Within HSE06, a N dopant on a C site adjacent to a missing Si atom in zinc-blende SiC (3C polytype, charge -1, spin 1, about C3v symmetry, nucleus: Si with 4 C at 1.88 to 1.89 Å, 4.66 Å from the atom with the most spin, mean of 6 alike) (remark: the isotropic part lacks core polarization) is found to have an isotropic ²⁹Si hyperfine coupling a of -1.59 MHz and an axial ²⁹Si hyperfine coupling b (A∥ = a + 2b) of -0.43 MHz. Within PBEsol on HSE06 geometries, Ir on Si's site in β-Si3N4 [P63/m] (charge -1, spin 1, about Cs symmetry, nucleus: Si with 4 N at 1.66 to 1.73 Å, 3.17 Å from the atom with the most spin) (remark: the ground state is unsure; the isotropic part lacks core polarization) is found to have an isotropic ²⁹Si hyperfine coupling a of -3.41 MHz and an axial ²⁹Si hyperfine coupling b (A∥ = a + 2b) of 0.72 MHz. A C dopant on a N site adjacent to a N antisite on the O site in sinoite (Si2N2O) (charge +1, spin 1/2, about C1 symmetry, nucleus: Si with 1 O at 1.62 Å and 3 N at 1.72 to 1.76 Å, 5.57 Å from the atom with the most spin) was studied in PBEsol on HSE06 geometries (remark: the isotropic part lacks core polarization), where its isotropic ²⁹Si hyperfine coupling a equals -8.57 MHz and its axial ²⁹Si hyperfine coupling b (A∥ = a + 2b) equals -0.96 MHz. Within PBEsol on HSE06 geometries, Ag on Si's site in diamond cubic Si [Fd-3m] (charge +1, spin 1, about Cs symmetry, nucleus: Si with 4 Si at 2.35 to 2.36 Å, 5.84 Å from the atom with the most spin, mean of 4 alike) (remark: the ground state is unsure; the isotropic part lacks core polarization) is found to have an isotropic ²⁹Si hyperfine coupling a of -3.44 MHz and an axial ²⁹Si hyperfine coupling b (A∥ = a + 2b) of -1.15 MHz. Within PBEsol on HSE06 geometries, a F dopant on an O site adjacent to a Si antisite on the Hf site in hafnon (HfSiO4) (charge +2, spin 1/2, about C1 symmetry, nucleus: Si with 5 O at 1.69 to 1.93 Å and 1 Si at 2.52 Å, part of the defect, 3.15 Å from the atom with the most spin) (remark: the isotropic part lacks core polarization) is found to have an isotropic ²⁹Si hyperfine coupling a of 1.79 MHz and an axial ²⁹Si hyperfine coupling b (A∥ = a + 2b) of -0.26 MHz. A Ga dopant on a Si site adjacent to a Mg dopant on a Si site in low quartz (SiO2) (charge 0, spin 1/2, about C1 symmetry, nucleus: Si with 4 O at 1.56 to 1.66 Å, 4.26 Å from the atom with the most spin) was studied in r2SCAN on HSE06 geometries (remark: the isotropic part lacks core polarization), where its isotropic ²⁹Si hyperfine coupling a equals -1.14 MHz and its axial ²⁹Si hyperfine coupling b (A∥ = a + 2b) equals -0.29 MHz. Within DD-PBE0 on HSE06 geometries, an Ag dopant on a Si site in zinc-blende SiGe [#216] (an ordered alloy, charge -2, spin 1/2, about C1 symmetry, nucleus: Si with 4 Ge at 2.40 to 2.41 Å, 6.01 Å from the atom with the most spin) (remark: the isotropic part lacks core polarization) is found to have an isotropic ²⁹Si hyperfine coupling a of -22.4 MHz and an axial ²⁹Si hyperfine coupling b (A∥ = a + 2b) of -3.93 MHz.